Computed values

Task: estimate the HSE06 hybrid DFT result for V substituting for Ta in Ta2O5 [Cmmm] (1 in 8).
Answer: lattice parameter along the a axis 3.806 angstrom, lattice constant b 12.83 angstrom, c 3.881 angstrom, mean dopant–neighbour distance over the 6 closest atoms 1.918 angstrom and per-atom volume change ΔV/V0 -1.384 %

Q: What does GGA-PBEsol give for a L12 ZrAl3(1 1 1) slab (4.7 Å thick)?
A: The surface energy is 1.51 J/m^2.

Task: estimate the r²SCAN+SOC result for substitutional Ta on the Hf site in HfRhPtAl [I-4m2] (sublattice concentration 1/8) (remark: doubtful: it includes the strain energy of another functional's geometry).
Answer: ΔE_sub 1.32 eV

Q: What does HSE06 hybrid DFT give for CaPd2NiGa4 [R-3m]?
A: The average DOS within approximately ±0.2 eV of the Fermi level is 0.285 states/eV per atom.

Task: estimate the HSE06+D3(BJ) result for a 2D slab of Ta2W2S7Se [Cm] (1-layer) (remark: doubtful).
Answer: E_vac − E_VBM 6.09 eV

Q: What does r2SCAN meta-GGA give for Co4Ni3 [P6_3/m]?
A: The magnetic moment per atom is 1.35 Bohr magnetons per atom.

Task: estimate the GGA-PBEsol result for Ag2In4BiSbTe4 [C222].
Answer: B0 42 GPa

Task: estimate the GGA-PBEsol result for neutral C in an interstitial position in SrHgSn [Cmc2_1] (24-site supercell) (remark: doubtful: the cells may differ in a second way, such as a distortion that only some of them made, so their differences needn't come from the stated change).
Answer: average DOS within approximately ±0.4 eV of the Fermi level 0.343 states/eV per atom